Simulation summary

At the rev-vdW-DF2 level, substitutional H on the Se site in freestanding 1T-HfSe2 monolayer (remark: depends on the cell's size; not checked against measurements) shows an uncharged-defect formation energy (μ from H2 gas and solid Se) of 2.02 eV.
According to ωB97M-V//ωB97X-D3(BJ), the gas-phase ion-pair formation e⁻ + IrCl3Br → IrCl2Br⁺ + Cl⁻ + e⁻ (remark: not checked against measurements; a ground state's spin is unsure) has a 0 K thermochemical threshold energy of 8.06 eV.
At the transition-state theory on r2SCAN+rVV10 level, H2 adsorbed on a full inhibitor layer of benzotriazole (bound by benzotriazole + OH* → C6H4N3* + H2O; 3.6 per nm²) on non-crystalline Al2O3 with 7.2 surface OH groups per square nanometer (1.11 nm² supercell, gas pressure 10 Pa) (remark: this method missed its lab check on layers' densities and losses; includes a surface proton's move; one patch of a glass that a learned potential made; the slab has a lower form) shows a log10 of the equilibrium fractional coverage by the intact molecule at 250 °C, ignoring reactions of -8.0.
At the LAK on r2SCAN geometries level, an In atom (neighbours O at 2.08, 2.13, 2.15, 2.15, 2.26 and 2.37 Å; nearest metal Zn at 3.03 Å; 3.13 Å from the defect) at interstitial H (charge 0; as H on metal; nearest metals Zn at 1.7 Å, In at 2.5 Å, Zn at 3.1 Å, In at 3.1 Å and In at 3.3 Å) in amorphous In-Ga-Zn oxide (In:Ga:Zn = 5:1:6) (remark: a learned potential made the glass; the structure isn't a minimum in HSE06; the isotropic part lacks core polarization; this form is never the stable one in HSE06) shows an isotropic ¹¹⁵In HFCC of -53.5 MHz, a ¹¹⁵In hyperfine interaction along the principal axis of weakest coupling of -51.8 MHz, a second-strongest principal hyperfine coupling to the indium-115 nucleus of -52.7 MHz and an A_max(¹¹⁵In) (hyperfine principal value of largest magnitude) of -56.0 MHz.
At the rev-vdW-DF2//r2SCAN+rVV10 level, the removal of one surface atom as NH3(g) on initially clean AlN(10-10) after adsorption of 13.0 H atoms per nm² (0.93 nm² surface cell) (remark: not checked against measurements; an upper bound) shows an E_removal (easiest site found, any ligands from the surface) of 5.72 eV.
According to r2SCAN+rVV10//rev-vdW-DF2, SiCl2SiCl3/C49-TiSi2(021) (Si-terminated, a < c < b) (remark: the same calculation in rev-vdW-DF2 missed its lab check) has a formation energy taking HCl(g), SiH4(g) and H2(g) as reference states of -5.12 eV.
At the detailed balance with unit sticking on optB88-vdW//rev-vdW-DF2 level, O3_ads on rhodium (211) (remark: the same calculation in rev-vdW-DF2 missed its lab check on binding energies; some starts fell apart, so it may be short-lived) shows a log10 of the desorption rate constant in s⁻¹ at 200 °C of -17.0, a log10 of the desorption rate constant in s⁻¹ at 300 °C of -11.3 and a log10 of the desorption rate constant in s⁻¹ at 400 °C of -7.4.
At the r2SCAN+rVV10//rev-vdW-DF2 level, Al(CH3)3Cl* + RuCl3* → Al(CH3)2Cl* + Ru(CH3)Cl3* on RuAl(100) (Al termination) (remark: the same calculation in rev-vdW-DF2 missed its lab check; an adsorbate has partly split; a bond is so stretched that an adsorbate may be little more than its pieces; close to its periodic image, so may depend on the cell's size; the barrier may be far too high, as the path may not begin at the reactant's lowest pose; only an estimate, as no saddle converged) shows an energy barrier measured from the isolated adsorbed reactants of 0.95 eV.
At the r2SCAN + a Boltzmann size-effect model level, phi-AgIn2 ((110)-oriented single crystal, current in the (110) plane at 90° to [1-11], completely diffuse boundary scattering at the surfaces) (remark: not checked against measurements; its bulk resistivity comes from a calculation that missed its lab check) shows a 295 K resistivity of a 5 nm-thick film of 19.9 micro-ohm cm, a 295 K resistivity of a 10 nm-thick film of 16.9 micro-ohm cm and a 295 K resistivity of a 20 nm-thick film of 15.2 micro-ohm cm.
According to rev-vdW-DF2, CH2C(CH2)OH_ads on nickel (111) has a net Bader charge of the adsorbate of -0.35 e, a work function change upon adsorption at one adsorbate per 0.85 nm² of -0.79 eV and a maximum harmonic vibrational wavenumber of the adsorbate of 3538 1/cm.
At the r2SCAN+rVV10 level, the tetragonal (P42/nmc) phase of HfO2 doped with In on 6.25% of cation sites, with 1.56% of the O sites vacant for charge compensation (εxx = εyy = -2% referred to the polar phase's (111) plane, this phase's own lowest-energy orientation, one SQS realization, Hf30In2O63) (remark: the tetragonal cell is distorted, and is tetragonal only on average) shows a mean Bader net atomic charge on indium of 2.00 e, a mean Bader net atomic charge on hafnium of 2.73 e and a mean Bader net atomic charge on oxygen of -1.36 e.
At the PBE0-D3(BJ)//ωB97X-D3(BJ) level, the gas-phase dissociative ionization e⁻ + Rh(hfac)(CO)2 → Rh(hfac)(CO) + CO⁺ + 2 e⁻ (hfac: hexafluoroacetylacetonato) (remark: not checked against measurements) shows a 0 K thermochemical threshold energy of 16.30 eV.
At the PBEsol on rescaled r2SCAN geometries level, a free-standing 0.67 nm thick (111) film of Nb (Im-3m) (7 atomic layers, 300 K, current along [1-21]) (remark: not checked against measurements; functionals differ widely on its moments) shows a ballistic electrical conductance per unit width with a rigid -0.2 eV shift of the Fermi level of 7.13 G₀/nm, a ballistic electrical conductance per unit width with a rigid -0.1 eV shift of the Fermi level of 5.56 G₀/nm, a ballistic electrical conductance per unit width with a rigid +0.1 eV shift of the Fermi level of 6.35 G₀/nm and a ballistic electrical conductance per unit width with a rigid +0.2 eV shift of the Fermi level of 6.47 G₀/nm.
According to HSE, La2MgNi2 (P4/mbm) (DFT-r2SCAN optimised crystal structure) has a ballistic-limit conductance per cross-sectional area, current crossing the (001) plane of 0.446 ×10¹⁵ S/m², a ballistic-limit conductance per cross-sectional area, current crossing the (100) plane of 0.369 ×10¹⁵ S/m², a ballistic-limit conductance per cross-sectional area, current crossing the (110) plane of 0.365 ×10¹⁵ S/m², a ballistic-limit conductance per cross-sectional area, current crossing the (101) plane of 0.449 ×10¹⁵ S/m² and a ballistic-limit conductance per cross-sectional area, current crossing the (111) plane of 0.439 ×10¹⁵ S/m².
According to TASK, Li2RhGa (F-43m) (remark: not checked against measurements) has a ballistic-limit conductance per cross-sectional area, current crossing the (001) plane of 0.801 ×10¹⁵ S/m², a ballistic-limit conductance per cross-sectional area, current crossing the (110) plane of 0.755 ×10¹⁵ S/m², a ballistic-limit conductance per cross-sectional area, current crossing the (111) plane of 0.759 ×10¹⁵ S/m² and a mean ballistic G/A, averaged over all planes of 0.775 ×10¹⁵ S/m².
According to rev-vdW-DF2 + harmonic transition-state theory, outward diffusion of H at the Ni/Si-terminated NiSi(111) surface (axes b < a < c, 1.3 H atoms/nm², from its most stable site 2.15 to 4.3 Å deep to that up to 2.15 Å deep, no tunneling) (remark: not checked against measurements) has a decadic logarithm of the 200 °C rate coefficient in s⁻¹ of 10.6, a decadic logarithm of the 300 °C rate coefficient in s⁻¹ of 11.0 and a decadic logarithm of the 400 °C rate coefficient in s⁻¹ of 11.3.
At the ωB97M-V/SMD//B3LYP-D4 level, NH3-mediated Si–N bond cleavage in the Si(NH2)3-N(SiH3)2 cluster model of SiN_x in water (1 M etchant, 3 more waters treated explicitly, associative channel) (remark: this method missed its lab check) shows a ΔE_elec of the product complex vs. separated reactants of -49.0 kJ mol⁻¹.
According to ωB97M-V//ωB97X-D3(BJ), the gas-phase dissociation FeCp(CO)2 → Fe(CO)2 + Cp (remark: not checked against measurements) has a bond dissociation energy at 0 K of 3.83 eV.
According to r2SCAN + spin-orbit coupling + Boltzmann transport with a constant relaxation time, Pd3S (Cmcm) (r2SCAN structure, axes b < c < a) (remark: the same calculation in r2SCAN missed its lab check on Hall coefficients for a constant mean free path; the mean Hall coefficient's sign depends on the scattering that is assumed; so anisotropic that a polycrystal's value can lie far from the mean) has an ordinary Hall coefficient for B ∥ a and ωcτ ≪ 1 at 295 K (RH < 0 for electrons) of -16.2 ×10⁻¹⁰ m³/C, a weak-field ordinary Hall coefficient at 295 K with the magnetic field along the b axis of -0.623 ×10⁻¹⁰ m³/C, a weak-field ordinary Hall constant at 295 K for a c-axis field (positive if hole-like) of -3.17 ×10⁻¹⁰ m³/C and an ordinary Hall coefficient R0 in the weak-field limit at 295 K, averaged over directions (negative for electron-like carriers) of -6.66 ×10⁻¹⁰ m³/C.
At the r2SCAN-D4//ωB97X-D3(BJ) level, the gas-phase DEA reaction H2NCH2CH2NH2 + e⁻ → NH2CH2CH2NH + H⁻ (parent molecule: ethylenediamine) (remark: not checked against measurements) shows a 0 K thermochemical threshold energy of 3.29 eV.
According to LAK on r2SCAN geometries, an O atom (bonded to 4 Ga; 3.17 Å from the defect) at an O vacancy (charge 0; the missing O was bonded to 3 Ga; nearest metals Ga at 1.5 Å, Ga at 1.7 Å, Ga at 2.0 Å, Ga at 2.8 Å and Ga at 3.1 Å) in amorphous Ga2O3 (remark: such values missed their lab check; a learned potential made the glass; the sign means little, as η is near 1) has a C_Q(¹⁷O) of 1.97 MHz.
According to r2SCAN-D4//ωB97X-D3(BJ), gaseous AlF3(PMe3) (name: trifluoro(trimethylphosphine)aluminium) (remark: not checked against measurements; the ion is at best metastable) has an anion VDE (anion is a weakly bound complex of fragments) of 2.52 eV.
At the optB86b-vdW on r2SCAN geometries level, Si_C in Ti2CN (I41/amd) (ordered phase of the alloy) (remark: not checked against measurements) shows a Si impurity formation energy, referenced to bulk Si and diamond of 4.33 eV.
At the HSE06+rVV10 on r2SCAN+rVV10 geometries level, one Ta atom on a perfect, vacancy-free 1H-MoSe2 ML sheet (freestanding) (remark: not checked against measurements; the top is a crossing of two electronic states; the highest hop lies on one face, not in the crossing; a lower state that displaces an atom of the sheet isn't counted) shows a cross-layer diffusion barrier from the global-minimum site of 2.88 eV.